Computed values

[r2SCAN+rVV10] CaZn3Sb3 (P63/m): mean Ca Bader volume = 15.6 Å3, mean Zn Bader volume = 18.1 Å3, mean Sb Bader volume = 38.6 Å3